Simulation summary

Ba₃Lu₄O₉ [R3], +1.5% [11̄00] uniaxial strain, lateral dimensions fixed by r2SCAN meta-GGA => mean nearest-neighbour distance 2.281 Å, distance from barium to the closest atom in its first coordination shell 2.703 Å, maximum distance from Ba to its first-shell neighbors 2.779 Å